First-principles data

formula	space group	system	functional	remark	result
KSc4Zr4Nb2C9F2	R3m	-	r2SCAN+rVV10	-	volume 12.9 Å³ per atom
KCa4P2Br3	R-3m	-	DFT-r2SCAN	-	net spin moment 0.00 μ_B/atom
kesterite Ag2CdSnSe4	-	(110)-oriented surface	r2SCAN+rVV10	perhaps lowered by a distortion	specific surface energy 0.56 J m⁻²
Ni2CuGe3	P63/mcm	-	DFT-HSE06	-	ΔEf -0.15 eV per atom
lithium metahafnate	C2/c	-	DFT-HSE06	-	net spin moment 0.00 μ_B/atom
B20 MnSi	P213	-	DFT-r2SCAN	-	shear modulus 107 GPa; Young's modulus E 269 GPa
MgBe4N3	P-3m1	no spin	DFT-r2SCAN	-	mass per unit volume 2.68 g/cm^3; cohesion energy 4.92 eV per atom; DOS(EF) 0.095 per eV per atom
BiTi(PO4)3	R-3	-	r2SCAN+U+rVV10	-	calculated smallest direct band-gap energy Eg,dir 2.02 eV; calculated Eg^SOC 2.03 eV
B8SbAs5P2	Pm	-	DFT-HSE06	-	calculated smallest direct band-gap energy Eg,dir 1.66 eV; calculated Eg^SOC 1.60 eV
CoBi3	P21/c	(031) surface	r2SCAN+rVV10	-	specific surface energy 0.34 J m⁻²
MgTe2O5	Pbcn	-	DFT-r2SCAN	-	K0 65 GPa
LiAlZr6I12	R-3	-	r2SCAN+rVV10	-	shear modulus 19 GPa; Young's modulus E 47 GPa
YDS	P41212	-	DFT-HSE06	-	ΔEf -3.36 eV per atom
Ta2NF7	C2/m	-	DFT-HSE06	-	ΔEf -2.94 eV per atom
Ti3CuC2	P63/mmc	-	DFT-PBEsol	-	mass per unit volume 5.45 g/cm^3; formation energy ΔEcp relative to the most competing phases 93 meV atom⁻¹; DOS(EF) 0.84 per eV per atom
Sr2AlVO6	Fm-3m	-	DFT-r2SCAN	-	volume 10.9 Å³ per atom
Ta2Si3As	P3112	-	DFT-r2SCAN	-	r2SCAN-calculated hydrogen adsorption energy ΔE_H -0.30 eV; r2SCAN-calculated sulfur adsorption energy ΔE_S -2.11 eV; E_ads(H) − E_ads(S) (r2SCAN) 1.81 eV
NaAgGa2O4	Pc	Zn on Ga's site	r2SCAN, against HSE06's band edges	-	defect acceptor level above the valence band edge 1.28 eV; depth of the deepest CTL from the closest band edge 1.28 eV
Ga2GeS2	P-3m1	-	r2SCAN+D4	-	ΔEf -0.58 eV per atom
CuAu6Al2	P-62m	-	DFT-r2SCAN	-	ΔEf -0.20 eV per atom
Ti2AgC	P63/mmc	-	DFT-r2SCAN	-	mass per unit volume 6.34 g/cm^3; cohesion energy 5.49 eV per atom; DOS(EF) 0.62 per eV per atom
YAgTe2	P-421m	(001)-oriented surface	DFT-r2SCAN	-	ionization potential 5.30 eV
NaCu2SbSe4	I-42m	-	r2SCAN+rVV10	-	calculated smallest direct band-gap energy Eg,dir 0.24 eV
Ag15InAl16Se24S8	P1	-	r2SCANh	-	net spin moment 0.00 μ_B/atom
Y5TaWO12	P-1	(001)-oriented surface	DFT-r2SCAN	may be polar	specific surface energy 1.27 J m⁻²
Ag2HfCl6	P-31m	-	r2SCAN+rVV10	-	net spin moment 0.00 μ_B/atom
Ba2PtH4	I4/mmm	-	r2SCAN+rVV10	-	ΔEf -0.70 eV per atom
TiMnFe4Si2	R-3m	-	DFT-r2SCAN	-	mass per unit volume 7.23 g/cm^3; formation energy ΔEcp relative to the most competing phases 55 meV atom⁻¹; cohesion energy 4.83 eV per atom; DOS(EF) 0.36 per eV per atom
tungsten sulfide selenide	P321	(0001)-oriented surface	r2SCAN+rVV10	-	specific surface energy 0.15 J m⁻²
CuAu2TaS4	P-42m	-	DFT-HSE06	-	calculated smallest direct band-gap energy Eg,dir 2.33 eV; calculated Eg^SOC 1.55 eV
InSiAsO6	P-31c	-	DFT-r2SCAN	-	mass per unit volume 5.81 g/cm^3; formation energy ΔEcp relative to the most competing phases 21 meV atom⁻¹; cohesion energy 5.05 eV per atom
TlNdSe2	R-3m	-	HSE06+D3	4f moments left out	net spin moment 0.00 μ_B/atom